Compound  Space group  Theory  Remark  Theoretical energy band gap [eV]  measured
Be2 C5 V4  P-3m1  DFT-r2SCAN  -  0.00  -
Au3 P6 Sn5  I-43m  DFT-HSE06  -  0.87  -
AgPbF3  Pnma  DFT-HSE06  -  3.73  -
cobalt(II) sulfide  R3m  DFT-r2SCAN  -  0.00  -
Ag3 Ge5 P6  I-43m  DFT-HSE06  -  0.93  band gap = 0.76 eV (single crystal, p-type)
ZnBe3Te4  I-42m  DFT-HSE06  -  2.73  -
Hf1 O8 Ti3  P2  DD-r2SCANH with spin-orbit coupling  -  4.70  -
Be2 Ge1 N4 Si1  I-42m  DFT-r2SCAN  -  3.86  -
Ca2 Lu1 N1 O2  I4/mmm  DFT-r2SCAN  -  1.27  -
monazite-type calcium sulfate  -  DFT-HSE06  -  8.36  -
hexagonal neodymium hydroxide  -  DFT-HSE06  4f levels left out  5.46  -
RaHfSe3  Pnma  DFT-HSE06  -  0.66  -